Simulation summary

Q: What does r2SCAN shifted to the HSE06 gap give for K3MnN3 [C2/m]?
A: The n∞ is 2.19, the ε_inf is 4.81, the real refractive index (589 nm) is 2.40, the long-wavelength Δn is 0.556, the birefringence at a wavelength of 589 nm is 0.846 and the E_onset (direct absorption, α = 1/μm) is 2.55 eV.